DFT (r2SCAN) run on TiAu6Ag (C2/m) finished: atomic volume = 17 Å3/atom